Calculated properties

* manganese monosulfide (MnS) in R-3m, neutral point defect S_i, 28-site supercell, μ_Mn at the Mn-rich limit: PET-OMat-S (machine-learned potential) defect formation enthalpy ΔHf 3.44 eV
* PdNiSi2 in P21, (100) surface, 4.5 Å film: DFT-PBEsol D(E) averaged from about 0.2 eV below to about 0.2 eV above EF 0.408 states/eV per atom
* CdZnSeTe in R3m: PET-OMat-S (machine-learned potential) atomic volume 29.7 A^3/atom
* lead zirconate titanate 50/50 (Pb2ZrTiO6) in P4mm: DFT-HSE06 computed maximum gap around the Fermi energy 3.631 eV, computed E_LUMO − E_HOMO 3.631 eV
* In4AlP2As3 in Cm: DFT-r2SCAN formation energy -0.43 eV atom⁻¹
* Zr2TiGeO8 in Pmmm: MACE-MPA-0 (machine-learned potential) atomic volume 11.8 A^3/atom
* maldonite (Au2Bi), point defect Sb_Bi, 1 out of 8: PET-MAD-S 1.6 (machine-learned potential) energy of substitution 0.52 eV
* B2 muriate of potash in Pm-3m, (110) face, 16.3 Å thin film: DFT-PBE E_surf 0.18 J/m^2 [experiment: KCl (Fm-3m): mean surface energy = 0.11 J/m² (298 K)]